## Ti3VS8 (titanium vanadium sulfide) in Immm, No. 71
LDA results
density of states within about 0.4 eV of the Fermi level: 0.509 states/eV per atom
spin polarisation near the Fermi level: 16.03 %
largest spin moment on one atom: 0.441 μB